With r2SCAN meta-GGA, we obtain for MoWAg2CuAl3 (Pm) (periodic 2/2 multilayer) a mean bond length at the W site for 12-fold coordination of 2.781 Å and a mean bond length at the Mo site for 12-fold coordination of 2.786 Å.